Simulation summary

crystal & space group & case & theory & remark & result & experimental value \\
\hline
Ni3Au2AgGa2 & Amm2 & - & GGA-PBEsol & - & average DOS within approximately ±0.2 eV of the Fermi level 0.548 states/eV per atom & - \\
hexagonal tungsten nitride WN & P6_3mc, No. 186 & - & SCAN & - & average DOS within approximately ±0.2 eV of the Fermi level 0.671 states/eV per atom; average vF 4.086 10⁵ m/s & - \\
cubic YNi2 intermetallic & Fd-3m, No. 227 & - & r²SCAN & - & average DOS within approximately ±0.2 eV of the Fermi level 0.487 states/eV per atom & - \\
tetragonal Zr5Ni3 intermetallic & P4/mmm, No. 123 & - & GGA-PBEsol & - & average DOS within approximately ±0.2 eV of the Fermi level 1.053 states/eV per atom & - \\
orthorhombic Pd4AuCuSn2 intermetallic & Pmmm, No. 47 & under biaxial strain of -4.5% in the (001) plane & HSE06 & - & average DOS within approximately ±0.2 eV of the Fermi level 0.403 states/eV per atom; E_strain 44.40 meV/atom; mean in-plane stress σ∥ (positive = tensile) -10.33 GPa & - \\
TiIrCuIn & F-43m & -0.8% biaxial strain in the (111) plane & vdW-DF3-opt1 & - & average DOS within approximately ±0.2 eV of the Fermi level 0.842 states/eV per atom; average vF 2.889 10⁵ m/s & - \\
trigonal magnesium lanthanum nickel antimonide MgLaNi2Sb2 & P-3m1, No. 164 & - & HSE06 & - & average DOS within approximately ±0.2 eV of the Fermi level 0.346 states/eV per atom & - \\
NbPd2 & Immm & +2.4% biaxial strain in the (001) plane, other dimensions held & rMS-RPBEl & - & average DOS within approximately ±0.2 eV of the Fermi level 0.659 states/eV per atom; average vF 5.123 10⁵ m/s & - \\
rock salt PuSb & - & (001)-plane biaxial strain: +2.25%, cell clamped out of plane & PBEsol+SOC & - & average DOS within approximately ±0.2 eV of the Fermi level 3.542 states/eV per atom; largest atomic spin magnetic moment 4.657 Bohr magnetons; largest orbital moment magnitude on any atom 3.037 Bohr magnetons & unstrained PuSb (Fm-3m): ordered moment 0.63 μB (for Pu) \\
trigonal TaTi2Se4Te2 & P3m1, No. 156 & under biaxial strain of -2% in the (0001) plane & rMS-RPBEl & doubtful: the average over energy may be far from the value at the Fermi level itself, and can even change the other way & average DOS within approximately ±0.2 eV of the Fermi level 0.738 states/eV per atom & - \\
rhombohedral GaSb2Se & R3m, No. 160 & [0001]–[11-20] shear strain: +1.8% & r2SCAN+D3(BJ) & - & average DOS within approximately ±0.2 eV of the Fermi level 0.374 states/eV per atom; average vF 5.745 10⁵ m/s; E_strain 0.152 meV/atom; shearing stress 0.112 GPa & - \\
tetragonal CaPt2GaPb intermetallic & P4/nmm, No. 129 & under biaxial strain of -0.8% in the (001) plane & LAK & - & average DOS within approximately ±0.2 eV of the Fermi level 0.456 states/eV per atom & - \\
cubic NiCd3 intermetallic & Pm-3m, No. 221 & - & LDA & - & average DOS within approximately ±0.2 eV of the Fermi level 0.398 states/eV per atom; average vF 8.787 10⁵ m/s; GH 34.59 GPa; Young's modulus (Voigt–Reuss–Hill average) 94.36 GPa; C11 141.5 GPa; C12 102.7 GPa & - \\
orthorhombic Ti5Pb intermetallic & Cmmm, No. 65 & - & r²SCAN & - & average DOS within approximately ±0.2 eV of the Fermi level 1.124 states/eV per atom & - \\
orthorhombic zirconium nitride Zr4N & Cmce, No. 64 & - & GAM & - & average DOS within approximately ±0.2 eV of the Fermi level 0.693 states/eV per atom & - \\
tetragonal MgPd4Zn3 intermetallic & P4/mmm, No. 123 & - & GGA-PBEsol & - & average DOS within approximately ±0.2 eV of the Fermi level 0.212 states/eV per atom; GH 65.39 GPa; Young's modulus (Voigt–Reuss–Hill average) 171.2 GPa; C11 222.2 GPa; C12 105.4 GPa; C13 126.5 GPa & - \\
AgSn & P6/mmm & - & vdW-DF-cx & doubtful & average DOS within approximately ±0.2 eV of the Fermi level 0.426 states/eV per atom & - \\
monoclinic molybdenum arsenide Mo2As3 & C2/m, No. 12 & under biaxial strain of -1.6% in the (001) plane & HSE06 & - & average DOS within approximately ±0.2 eV of the Fermi level 0.250 states/eV per atom & - \\
orthorhombic Li7Cu intermetallic & Fmmm, No. 69 & same cell size and shape as Au7Cu & r²SCAN & - & average DOS within approximately ±0.2 eV of the Fermi level 0.405 states/eV per atom & - \\
tetragonal Hf2RhZn3 intermetallic & P4mm, No. 99 & same cell size and shape as Hf2RhAu3 & r²SCAN & - & average DOS within approximately ±0.2 eV of the Fermi level 0.803 states/eV per atom & - \\
trigonal TaSiGe & P3_112, No. 151 & -0.8% strain applied along the [0001] axis & r²SCAN & - & average DOS within approximately ±0.2 eV of the Fermi level 0.319 states/eV per atom; E_strain 1.316 meV/atom; applied uniaxial stress (σ > 0 for tension) -3.589 GPa & - \\
tetragonal Ti3Mo4 intermetallic & I4/mmm, No. 139 & (001)-plane biaxial strain: +1.6%, cell clamped out of plane & r²SCAN & - & average DOS within approximately ±0.2 eV of the Fermi level 1.026 states/eV per atom; E_strain 11.36 meV/atom; mean in-plane stress σ∥ (positive = tensile) 6.891 GPa & - \\
trigonal vanadium platinum sulfide VPt2S6 & P-3m1, No. 164 & under 4 GPa & LDA & - & average DOS within approximately ±0.2 eV of the Fermi level 0.299 states/eV per atom; spin polarisation near the Fermi level 65.87 %; largest atomic spin magnetic moment 1.219 Bohr magnetons & - \\
monoclinic Fe3Pd3Pt2Ni2 intermetallic & Pm, No. 6 & - & GGA-PBEsol & - & average DOS within approximately ±0.2 eV of the Fermi level 0.959 states/eV per atom; spin polarisation near the Fermi level -55.89 %; largest atomic spin magnetic moment 2.955 Bohr magnetons & - \\